| Crystal | Space group | Method | Elastic constant (C46) [GPa] |
|---|---|---|---|
| monoclinic HfScLa<sub>2</sub>As<sub>4</sub> | P2/m | r2SCAN | 21.9 |